DFT results

formula  space group  method  remark  formation energy referenced to the Cmmm phases of Fr₄CuBr₃ and Cs₄CuBr₃ [meV atom⁻¹]
orthorhombic Fr₂Cs₂CuBr₃  Cmmm, no. 65  LDA  doubtful: it includes the strain energy of another functional's geometry  -0.914